We ran OFR2 on the (10-10) surface of Ti2NbC3 in P-3m1 (10.7-Å-thick slab) (remark: doubtful: it includes the strain energy of another functional's geometry) and found that its surface formation energy is 3.77 J m⁻². We ran HSE on the (11-20) surface of AgScGe in P-6m2 (8.6-Å-thick slab) (remark: doubtful: it includes the strain energy of another functional's geometry) and found that its surface formation energy is 1.28 J m⁻². When the (11-20) surface of Bi2SbTe in R-3m (6.9 Å film) is calculated with HSE (remark: doubtful: it includes the strain energy of another functional's geometry), the surface formation energy is 0.38 J m⁻². We ran GGA-PBEsol on the (001) surface of YSc2N3 in P4/nmm (13.8 Å film) and found that its surface formation energy is 0.83 J m⁻².